{"formula": "layered hexagonal (held flat) ZnO with Se on 2.08% of the anion sites", "case": "unstrained Zn48O47Se supercell", "xc": "r²SCAN+rVV10", "remark": "not checked against measurements", "energy relative to the wurtzite phase [meV per formula unit]": 119.5}